At the r²SCAN+U+rVV10 level, CrO₂H (Pnma) shows a computed electronic band gap of 2.5 eV. When CrO2H (phase not stated) is measured, the optical gap is 3.0 eV (n-type inner layer of passive film on Cr, pH 8.5 buffer, photocurrent spectroscopy). According to r2SCAN, K4CuFeS4 (I222) has a computed electronic band gap of 1.3 eV. According to r2SCAN, Mn2GeSi2 (Pcca) has a computed electronic band gap of 0.0 eV. At the r2SCAN level, β-tin-type InSb shows a computed electronic band gap of 0.0 eV. As measured, InSb (zincblende, F-43m) has a band gap of 0.17 eV (300 K).